Calculated properties

We ran r2SCAN + SOC on Sc2Ni9Al (space group P4/mmm, no. 123) and found that its MCA constant is 0.057 MJ/m³ and its magnetocrystalline anisotropy energy is 0.0056 meV per magnetic atom. When substitutional fluorine on the oxygen site (FO) in indium gallium zinc oxide (space group R3m, no. 160) (lattice site 3a (0 0 0.36), growth environment most favourable for its incorporation) is calculated with r2SCAN with HSE06 band edges (remark: further charges may be stable), the formation energy for EF in the middle of the band gap is -1.25 eV. When the 197Au Mössbauer spectrum of MgAuGa2 (space group Cmcm, no. 63) is calculated with r2SCAN, the ΔEQ(Au) is -0.48 mm/s, the Vzz(Au) is -4.51 ×10²¹ V/m² and the asymmetry parameter of the electric field gradient at Au is 0.13. When BaAu2SnS4 (space group C222_1, no. 20) is calculated with HSE06 + SOC, the undoped conductivity σ divided by scattering time τ at 600 K is 3.7e-06 ×10¹⁸ per Ω m s. When BaAu2(SO4)4 (space group C2/m) (at 600 K) is calculated with r2SCAN, the 50% thermal conductivity accumulation frequency at 100 nm grain size is 59 cm^-1 and the 90% thermal conductivity accumulation frequency at 100 nm grain size is 685 cm^-1. We ran r2SCAN on CuZn3InS5 (space group P1) and found that its polaron mass for holes is 1.8 m_0. We ran r2SCAN + SOC on Fe2PdAu (space group P4/mmm, no. 123) and found that its MCA constant is 2.12 MJ/m³, its magnetocrystalline anisotropy energy is 0.38 meV per magnetic atom, its magnetocrystalline anisotropy field μ₀H_A is 3.9 T, its magnetic hardness parameter κ is 1.20 and its theoretical (BH)_max is 367 kJ/m³. When BaCrSe2 (space group P4/nmm, no. 129) is calculated with r2SCAN + SOC, the MCA constant is -0.053 MJ/m³ and the magnetocrystalline anisotropy energy is -0.036 meV per magnetic atom.